Computed values

scandium aluminum nitride ScAl$_{7}$N$_{8}$ [Cm], K-on-Sc substitution, an ordered alloy by DD-RSH-CAM → (+2/+1) double donor level above the valence band 1.37 eV, (+2/+1) double donor level below the conduction band 4.64 eV, (+1/0) donor level above the valence band 2.07 eV, (+1/0) donor level below the conduction band 3.94 eV, (0/−1) acceptor level above the valence band 2.60 eV, (0/−1) acceptor level below the conduction band 3.40 eV